amorphous In-Ga-Zn oxide (In:Ga:Zn = 2:1:1), O atom (bonded to 1 In, 1 Ga and 2 Zn; 3.03 Å from the defect) at an O vacancy holding one H (charge -1; as H on metal; the missing O was bonded to 3 In and 1 Zn; nearest metals Zn at 1.8 Å, In at 2.2 Å, In at 2.7 Å, In at 2.8 Å and In at 3.4 Å) by HSE06 on r2SCAN geometries (remark: such values missed their lab check; a learned potential made the glass; it may ionize in a larger cell; metals trap two of the electrons, and in HSE06 such forms are almost never as stable as charge +1) => ¹⁷O C_Q 2.62 MHz
amorphous In-Ga-Zn-O (In:Ga:Zn = 2:2:1), O atom (bonded to 2 In and 2 Ga; to 1 In and 2 Ga without the defect; 3.30 Å from the defect) at interstitial H (charge -1; as H on metal; nearest metals In at 1.7 Å, Ga at 2.5 Å, Ga at 2.6 Å, Ga at 3.3 Å and Ga at 3.3 Å) by HSE06 on r2SCAN geometries (remark: such values missed their lab check; a learned potential made the glass; the structure isn't a minimum in HSE06; usually not the lowest form at this charge) => ¹⁷O C_Q -2.85 MHz
a-InGaZnO4, O atom (bonded to 2 In and 1 Ga; to 2 In and 2 Ga without the defect; 2.08 Å from the defect) at interstitial H (charge -1; as a hydroxyl; nearest metals Ga at 2.5 Å, Ga at 2.7 Å, In at 2.7 Å, Zn at 2.7 Å and Ga at 2.8 Å) by HSE06 on r2SCAN geometries (remark: such values missed their lab check; a learned potential made the glass; it may ionize in a larger cell; metals trap two of the electrons, and in HSE06 such forms are almost never as stable as charge +1; includes a lasting rearrangement of the glass) => ¹⁷O C_Q -4.50 MHz
amorphous In-Ga-Zn-O (In:Ga:Zn = 1:3:6), O atom (bonded to 4 Zn at 1.90 to 1.98 Å), no defects, quench #2 by HSE06 on r2SCAN geometries (remark: such values missed their lab check; a learned potential made the glass) => ¹⁷O C_Q 1.87 MHz
amorphous In-Ga-Zn-O (In:Ga:Zn = 10:1:1), O atom (bonded to 4 In; 3.82 Å from the defect) at an O vacancy holding one H (charge +1; as H on metal; the missing O was bonded to 3 In; nearest metals In at 1.9 Å, In at 2.2 Å, In at 2.8 Å, In at 3.3 Å and In at 3.6 Å) by HSE06 on r2SCAN geometries (remark: such values missed their lab check; a learned potential made the glass) => ¹⁷O C_Q 5.10 MHz
amorphous In-Ga-Zn oxide (In:Ga:Zn = 1:1:2), O atom (bonded to 1 In, 1 Ga and 1 Zn; 3.86 Å from the defect) at interstitial H (charge +1; as a hydroxyl; nearest metals Ga at 2.4 Å, Zn at 2.5 Å, Ga at 3.2 Å, In at 3.3 Å and In at 3.6 Å) by r²SCAN (remark: such values missed their lab check; a learned potential made the glass) => ¹⁷O C_Q 5.10 MHz, electric field gradient asymmetry parameter 0.39
amorphous In-Zn mixed oxide with a molar In-to-Zn ratio of 1:2, O atom (bonded to 3 In and 2 Zn; 3.59 Å from the defect) at interstitial H (charge -1; as H on metal; nearest metals Zn at 1.6 Å, In at 2.3 Å, In at 2.5 Å, Zn at 2.8 Å and In at 3.1 Å) by LAK on r2SCAN geometries (remark: such values missed their lab check; a learned potential made the glass; the structure isn't a minimum in HSE06; usually not the lowest form at this charge; includes a lasting rearrangement of the glass) => ¹⁷O C_Q -1.56 MHz
amorphous In-Ga mixed oxide with a molar In-to-Ga ratio of 1:1, O atom (bonded to 1 In and 2 Ga; 3.46 Å from the defect) at an O vacancy (charge +2; the missing O was bonded to 1 In and 2 Ga; nearest metals Ga at 1.7 Å, Ga at 1.8 Å, In at 2.1 Å, Ga at 3.0 Å and Ga at 3.2 Å) by r²SCAN (remark: such values missed their lab check; a learned potential made the glass) => ¹⁷O C_Q 5.55 MHz, electric field gradient asymmetry parameter 0.45
amorphous In-Ga-Zn-O (In:Ga:Zn = 3:1:2), O atom (bonded to 3 In and 1 Zn; to 2 In and 1 Zn without the defect; 3.06 Å from the defect) at an O vacancy holding one H (charge +1; as H on metal; the missing O was bonded to 3 In and 1 Ga; nearest metals In at 2.0 Å, In at 2.2 Å, In at 2.3 Å, Ga at 2.8 Å and Zn at 3.2 Å) by LAK on r2SCAN geometries (remark: such values missed their lab check; a learned potential made the glass; the sign means little, as η is near 1) => ¹⁷O C_Q 2.65 MHz
amorphous In-Zn mixed oxide with a molar In-to-Zn ratio of 1:3, O atom (bonded to 1 In and 3 Zn; 2.51 Å from the defect) at an O vacancy holding two H (charge 0; as two H on metals; the missing O was bonded to 3 In and 1 Zn; nearest metals In at 2.1 Å, Zn at 2.1 Å, In at 2.2 Å, In at 2.6 Å and Zn at 2.9 Å) by r²SCAN (remark: such values missed their lab check; a learned potential made the glass) => ¹⁷O C_Q 3.91 MHz, electric field gradient asymmetry parameter 0.17
a-In2O3, O atom (bonded to 4 In at 2.04 to 2.48 Å), no defects, quench #2 by HSE06 on r2SCAN geometries (remark: such values missed their lab check; a learned potential made the glass) => ¹⁷O C_Q 3.99 MHz
amorphous In-Ga-Zn oxide (In:Ga:Zn = 1:3:2), O atom (bonded to 3 Ga; to 3 Ga and 1 Zn without the defect; 2.51 Å from the defect) at interstitial H (charge -1; as H on metal; nearest metals Zn at 1.6 Å, Ga at 1.8 Å, Zn at 2.8 Å, Zn at 2.9 Å and Ga at 2.9 Å) by r²SCAN (remark: such values missed their lab check; a learned potential made the glass; usually not the lowest form at this charge) => ¹⁷O C_Q 5.28 MHz, electric field gradient asymmetry parameter 0.67
amorphous In-Ga-Zn-O (In:Ga:Zn = 1:1:4), O atom (bonded to 4 Zn; 2.63 Å from the defect) at an O vacancy holding two H (charge 0; as two H on metals; the missing O was bonded to 1 In and 3 Zn; nearest metals Zn at 1.9 Å, Zn at 2.1 Å, Zn at 2.3 Å, In at 2.6 Å and Zn at 3.1 Å) by LAK on r2SCAN geometries (remark: such values missed their lab check; a learned potential made the glass; the sign means little, as η is near 1) => ¹⁷O C_Q -2.31 MHz
amorphous In-Ga-Zn-O (In:Ga:Zn = 4:2:3), O atom (bonded to 2 In and 1 Ga; 3.55 Å from the defect) at an O vacancy (charge +2; the missing O was bonded to 1 In, 1 Ga and 2 Zn; nearest metals Zn at 2.3 Å, Zn at 2.3 Å, Ga at 2.9 Å, Ga at 3.2 Å and In at 3.7 Å) by HSE06 on r2SCAN geometries (remark: such values missed their lab check; a learned potential made the glass; includes a lasting rearrangement of the glass) => ¹⁷O C_Q 6.10 MHz
amorphous Ga2O3, O atom (bonded to 3 Ga; 2.88 Å from the defect) at interstitial H (charge -1; as a hydroxyl; nearest metals Ga at 2.6 Å, Ga at 2.6 Å, Ga at 2.8 Å, Ga at 2.9 Å and Ga at 3.1 Å) by LAK on r2SCAN geometries (remark: such values missed their lab check; a learned potential made the glass; metals trap two of the electrons, and in HSE06 such forms are almost never as stable as charge +1; includes a lasting rearrangement of the glass; the sign means little, as η is near 1) => ¹⁷O C_Q 5.10 MHz
amorphous In-Ga-Zn-O (In:Ga:Zn = 5:1:6), O atom (bonded to 1 In, 1 Ga and 2 Zn; 3.28 Å from the defect) at interstitial H (charge -1; as H on metal; nearest metals Zn at 1.6 Å, Zn at 1.7 Å, In at 2.7 Å, In at 3.4 Å and Ga at 3.6 Å) by HSE06 on r2SCAN geometries (remark: such values missed their lab check; a learned potential made the glass; usually not the lowest form at this charge; includes a lasting rearrangement of the glass) => ¹⁷O C_Q 3.95 MHz
amorphous Ga-Zn mixed oxide with a molar Ga-to-Zn ratio of 2:1, O atom (bonded to 3 Ga; 3.07 Å from the defect) at an O vacancy (charge 0; the missing O was bonded to 3 Ga; nearest metals Ga at 1.4 Å, Ga at 1.6 Å, Ga at 2.3 Å, Zn at 3.2 Å and Ga at 3.3 Å) by LAK on r2SCAN geometries (remark: such values missed their lab check; a learned potential made the glass) => ¹⁷O C_Q 5.57 MHz
amorphous In-Ga-Zn-O (In:Ga:Zn = 1:4:1), O atom (bonded to 1 In, 1 Ga and 2 Zn; 3.36 Å from the defect) at an O vacancy holding one H (charge -1; as H on metal; the missing O was bonded to 3 Ga; nearest metals Ga at 1.5 Å, Ga at 1.6 Å, Ga at 2.1 Å, Ga at 2.7 Å and Ga at 3.4 Å) by r²SCAN (remark: such values missed their lab check; a learned potential made the glass; metals trap two of the electrons, and in HSE06 such forms are almost never as stable as charge +1) => ¹⁷O C_Q -1.98 MHz, electric field gradient asymmetry parameter 0.73
amorphous In-Zn mixed oxide with a molar In-to-Zn ratio of 1:1, O atom (bonded to 2 In and 2 Zn; 3.34 Å from the defect) at an O vacancy (charge 0; the missing O was bonded to 2 In and 2 Zn; nearest metals Zn at 1.6 Å, In at 2.0 Å, Zn at 2.1 Å, In at 2.3 Å and Zn at 3.4 Å) by LAK on r2SCAN geometries (remark: such values missed their lab check; a learned potential made the glass; it may ionize in a larger cell) => ¹⁷O C_Q 1.83 MHz
amorphous In-Zn oxide (In:Zn = 5:1), O atom (bonded to 4 In at 2.07 to 2.28 Å), defect-free, quenched sample 2 by LAK on r2SCAN geometries (remark: such values missed their lab check; a learned potential made the glass) => ¹⁷O C_Q 3.58 MHz
amorphous In-Ga-Zn-O (In:Ga:Zn = 2:1:2), O atom (bonded to 1 In and 3 Zn at 1.97 to 2.15 Å), no defects, quench #1 by r2SCAN with semicore states (remark: such values missed their lab check; a learned potential made the glass; the sign means little, as η is near 1) => ¹⁷O C_Q -2.19 MHz
amorphous In-Ga mixed oxide with a molar In-to-Ga ratio of 3:1, O atom (bonded to 1 In and 2 Ga; 2.74 Å from the defect) at an O vacancy holding two H (charge +2; as one H on metal and a hydroxyl; the missing O was bonded to 1 In and 2 Ga; nearest metals In at 1.8 Å, Ga at 1.8 Å, Ga at 2.7 Å, Ga at 2.9 Å and Ga at 3.5 Å) by HSE06 on r2SCAN geometries (remark: such values missed their lab check; a learned potential made the glass) => ¹⁷O C_Q 5.15 MHz
amorphous In-Ga oxide (In:Ga = 1:2), O atom (bonded to 1 In and 2 Ga; 3.17 Å from the defect) at an O vacancy (charge 0; the missing O was bonded to 1 In and 2 Ga; nearest metals Ga at 1.6 Å, Ga at 1.7 Å, In at 2.2 Å, In at 3.3 Å and Ga at 3.5 Å) by r²SCAN (remark: such values missed their lab check; a learned potential made the glass) => ¹⁷O C_Q 5.92 MHz, electric field gradient asymmetry parameter 0.08
amorphous In-Ga-Zn-O (In:Ga:Zn = 4:1:1), O atom (bonded to 2 In and 1 Ga; 1.96 Å from the defect) at interstitial H (charge -1; as a hydroxyl; nearest metals Zn at 2.5 Å, In at 2.8 Å, In at 2.8 Å, Ga at 3.0 Å and Ga at 3.1 Å) by LAK on r2SCAN geometries (remark: such values missed their lab check; a learned potential made the glass; it may ionize in a larger cell; metals trap two of the electrons, and in HSE06 such forms are almost never as stable as charge +1) => ¹⁷O C_Q 2.93 MHz